Task: estimate the r2SCAN on HSE06 geometries result for a defect pair of Al incorporated on the Zn sublattice and Cu incorporated on the Zn sublattice in wurtzite zinc monoxide (charge +1, spin 1/2, about Cs symmetry, nucleus: Zn with 4 O at 1.96 to 1.97 Å, 3.28 Å from the atom with the most spin, mean of 2 alike).
Answer: eQV_zz/h (⁶⁷Zn) 2.43 MHz and site spin magnetisation (Voronoi-cell integration) 0.000 electrons